First-principles data

We ran r2SCAN on Ag2AuBa8Rh (#10) and found that its mean Bader charge (Ba) is 0.88 e, its mean Bader charge (Rh) is -2.07 e, its mean Bader charge (Ag) is -1.60 e and its mean Bader charge (Au) is -1.76 e.

We ran r2SCAN+U on Li2Na2NiO6Te (#5) and found that its net moment is 0.0 μB per atom.

We ran r2SCAN+U on Tl2CuCoF6 (I4/mmm) and found that its electrons per atom (filled shells, Tl 6s) is 1.9, its band centre from the valence band top (filled shells, Tl 6s) is -2.69 eV, its electrons per atom (filled shells, Tl 6p) is 0.5, its band centre from the valence band top (filled shells, Tl 6p) is -4.37 eV, its electrons per atom (filled shells, Cu 3d) is 9.2 and its band centre from the valence band top (filled shells, Cu 3d) is -2.43 eV.

We ran r2SCAN with spin–orbit coupling on jalpaite (Ag3CuS2) and found that its valence spin splitting is 0.00 meV, its valence spin splitting coefficient α is 0.00 eV Å, its conduction spin splitting is 0.00 meV and its conduction spin splitting coefficient α is 0.00 eV Å.

We ran r2SCAN on BGe2Os2Y2 (#12) and found that its field gradient Vzz (Y) is -1.87 ×10²¹ V/m², its field gradient's asymmetry (Y) is 0.79, its field gradient Vzz (Ge) is 10.1 ×10²¹ V/m², its field gradient's asymmetry (Ge) is 0.92, its quadrupole coupling size (Ge) is 48.0 MHz and its highest NQR line (Ge) is 7.42 MHz.

We ran r2SCAN on CoRh2Zn (#123) and found that its elastic constant (C11) is 275 GPa, its elastic constant (C12) is 176 GPa, its elastic constant (C13) is 171 GPa, its elastic constant (C33) is 274 GPa, its elastic constant (C44) is 118 GPa and its elastic constant (C66) is 126 GPa.

When YHg2 (P6/mmm) is calculated with r2SCAN, the states at Fermi level with spin-orbit coupling is 0.52 per eV per atom.

We ran r2SCAN+rVV10 on BaCuAgSb2 (I-4m2) and found that its field gradient Vzz (Ba) is 0.76 ×10²¹ V/m², its field gradient's asymmetry (Ba) is 0.00, its quadrupole coupling size (Ba) is 4.31 MHz, its highest NQR line (Ba) is 2.15 MHz, its field gradient Vzz (Cu) is -0.66 ×10²¹ V/m² and its field gradient's asymmetry (Cu) is 0.00.

We ran r2SCAN+U on Ac3Fe2LiO9 (#164) and found that its electrons per atom (filled shells, Fe 3d) is 5.6, its band centre from the Fermi level (filled shells, Fe 3d) is -6.09 eV, its electrons per atom (filled shells, Ac 6d) is 1.0, its band centre from the Fermi level (filled shells, Ac 6d) is -3.32 eV, its electrons per atom (filled shells, Ac 5f) is 0.4 and its band centre from the Fermi level (filled shells, Ac 5f) is -2.95 eV.

When Rb2S2SeSn (#12) is calculated with r2SCAN+rVV10, the mean electron mass is 0.47 electron masses.

When EuCrAmZrO6 (F-43m) is calculated with r2SCAN+U (remark: One compound that might be among its lowest competing phases, EuCr4Am3O12 (structure by analogy, space group Pm, with 20 atoms in its primitive cell), went uncalculated, so the energy above the hull may be too low), the energy above hull is 93 meV/atom.

When CdF8GeNa2 (#65) is calculated with r2SCAN, the electron density of states mass is 0.62 m_e, the effective density of conduction states at 300 K is 1.2e+19 per cm³, the distance to the next conduction band is 2.61 eV, the hole mass is 2.2 m_e, the hole density of states mass is 6.5 m_e and the effective density of valence states at 300 K is 4.2e+20 per cm³.

We ran r2SCAN on In4NbTi5 (#123) (remark: elastically unstable) and found that its elastic constant (C11) is 98.4 GPa, its elastic constant (C12) is 123 GPa, its elastic constant (C13) is 74.9 GPa, its elastic constant (C33) is 139 GPa, its elastic constant (C44) is 72.7 GPa and its elastic constant (C66) is 85.2 GPa.

We ran HSE06 on F8LaNa2Sr (#119) and found that its calculated gap of one spin is 9.47 eV.

We ran r2SCAN+U on FeO24P6W3 (#1) and found that its electrons per atom (filled shells, Fe 3d) is 5.5, its band centre from the valence band top (filled shells, Fe 3d) is -7.02 eV, its electrons per atom (filled shells, W 5d) is 3.2, its band centre from the valence band top (filled shells, W 5d) is -5.72 eV, its electrons per atom (filled shells, P 3p) is 1.0 and its band centre from the valence band top (filled shells, P 3p) is -6.95 eV.

We ran r2SCAN with spin–orbit coupling on BaO7Rb2Ta2 (#139) and found that its valence spin splitting is 0.00 meV, its valence spin splitting coefficient α is 0.00 eV Å, its conduction spin splitting is 0.00 meV and its conduction spin splitting coefficient α is 0.00 eV Å.

When Au3Mn (#139) is calculated with r2SCAN, the net moment is 0.0 μB per atom.

When Co2Y3 (#65) is calculated with r2SCAN, the net moment is 0.0 μB per atom.

We ran r2SCAN+rVV10 on Ba2Bi4Mg2Th (#12) and found that its band centre from the valence band top (filled shells, Bi 6s) is -10.58 eV, its electrons per atom (filled shells, Bi 6p) is 4.5 and its band centre from the valence band top (filled shells, Bi 6p) is -2.07 eV.

When FeRh2Si (#63) is calculated with r2SCAN, the reflectance (450 nm) is 50 %, the reflectance (550 nm) is 52 %, the reflectance (633 nm) is 53 % and the reflectance (650 nm) is 53 %.

We ran r2SCAN+rVV10 on Na3ScTe6Tm2 (#12) and found that its energy of formation is -1.5 eV per atom.

When Ag5Ga2Zn (#71) is calculated with r2SCAN, the electrons per atom (filled shells, Ga 4p) is 2.4 and the band centre from the Fermi level (filled shells, Ga 4p) is -3.39 eV.

When Cu3MnS4 (I-42m) is calculated with r2SCAN, the resistivity times mean free path along worst axis is 17.2 ×10⁻¹⁶ Ω m² and the spin polarisation of current is 100 %.

When BCu5Pt2 (#55) is calculated with r2SCAN, the mean Bader charge (Pt) is -0.60 e, the mean Bader charge (Cu) is 0.17 e and the mean Bader charge (B) is 0.35 e.

We ran r2SCAN on AgBi2LiS4 (#10) and found that its volume is 22 Å³ per atom.

When LiBiO3 (Pccn) is calculated with r2SCAN shifted to the HSE06 gap, the refractive index at long wavelengths is 2.26, the electronic permittivity is 5.13, the refractive index at 589 nm is 2.50, the birefringence at long wavelengths is 0.087, the birefringence at 589 nm is 0.088 and the onset of direct absorption at 1 per μm is 1.96 eV.

We ran r2SCAN+rVV10 on Ag4Sb3SnSr2 (#115) and found that its plasma frequency is 3.37 eV, its rms Fermi velocity is 5.94 ×10⁵ m/s, its resistivity times mean free path is 27.9 ×10⁻¹⁶ Ω m², its lowest plasma frequency is 1.56 eV, its highest plasma frequency is 3.98 eV and its resistivity times mean free path along best axis is 20.7 ×10⁻¹⁶ Ω m².

When KLi2S4Sb (#121) is calculated with r2SCAN, the distance to the next valence band is 0.03 eV.

When Al3NdNi2 (#191) is calculated with r2SCAN, the states at the Fermi level is 0.56 per eV per atom.

We ran HSE06 on Br6PaTi (#12) and found that its sizes of the largest moments within atomic spheres (Ti) is 1.57 μB and its sizes of the largest moments within atomic spheres (Pa) is 0.99 μB.

We ran r2SCAN on Cu4In8Y (#139) and found that its states at the Fermi level per eV per atom of its element (Y 4d) is 0.66, its states at the Fermi level per eV per atom of its element (Cu 3d) is 0.090, its states at the Fermi level per eV per atom of its element (In 5s) is 0.13 and its states at the Fermi level per eV per atom of its element (In 5p) is 0.22.

When Ag4Au3Sn2 (#12) is calculated with r2SCAN, the mean Bader basin volume (Ag) is 17.1 Å³, the mean Bader basin volume (Au) is 21.3 Å³ and the mean Bader basin volume (Sn) is 19.7 Å³.